Computed values

monoclinic Fe₂Al₂Ge(111) [C2/m]
functional: r²SCAN
specific surface energy: 1.46 J/m2

HgAuTeI [Pmma], (001) surface
functional: r2SCAN+rVV10
specific surface energy: 0.29 J/m2